Calculated properties

With DD-RSH-CAM, we obtain for a Fe-on-Mg substitution in MgO₂Zn in Pmc2₁ (an ordered alloy) (remark: this method missed its lab check on levels) a zero-phonon line for hole capture in charge state 0 of 4.65 eV, a relaxation energy for hole capture in charge state 0 of 1.30 eV, an average vibrational quantum for hole capture by a center of charge 0 of 70 meV, a lower bound on the Huang–Rhys factor S for hole capture in charge state 0 of 18.6, a crossing-point barrier for nonradiative multiphonon hole capture by the center in charge state 0 of 2.15 eV and an E_em (radiative h⁺ capture, initial charge 0) of 3.35 eV.